Calculated properties

Within DFT (r2SCAN), triclinic Nb8Al7MnO31F [P1] is found to have a G-modulus of 72 GPa and an E of 190 GPa.
orthorhombic cobalt selenide Co2Se3 [Pbcn] was studied in r2SCAN+rVV10, where its G-modulus equals 81 GPa and its E equals 201 GPa.
TaNiB [Pnma] was studied in DFT (r2SCAN), where its G-modulus equals 186 GPa and its E equals 461 GPa.
Within r2SCAN+rVV10, orthorhombic praseodymium thorium sulfide Pr2ThS5 [Pnma] is found to have a G-modulus of 42 GPa and an E of 106 GPa.
cubic cobalt manganese oxide Co2Mn3O8 [P4332] was studied in r2SCAN+U, where its G-modulus equals 61 GPa and its E equals 163 GPa.
Within r2SCAN+rVV10, MgSe [I4/m] is found to have a G-modulus of 40 GPa and an E of 99 GPa.
orthorhombic WSb2O8 [Cmcm] was studied in r2SCAN+rVV10, where its G-modulus equals 77 GPa and its E equals 199 GPa.
tetragonal intermetallic V2Mn3Co [P4/mmm] was studied in DFT (r2SCAN), where its G-modulus equals 88 GPa and its E equals 215 GPa.
monoclinic calcium zirconium oxide CaZr4O4 [P2/m] was studied in DFT (r2SCAN), where its G-modulus equals 72 GPa and its E equals 180 GPa.
orthorhombic tantalum technetium germanide Ta11TcGe24 [Pmmm] was studied in DFT (r2SCAN), where its G-modulus equals 135 GPa and its E equals 318 GPa.
Within DFT (r2SCAN), monoclinic calcium yttrium nitride CaY4N4 [P2/m] is found to have a G-modulus of 79 GPa and an E of 193 GPa.
Within r2SCAN+rVV10, trigonal palladium platinum telluride Pd2Pt4Te11 [P-3m1] is found to have a G-modulus of 23 GPa and an E of 60 GPa.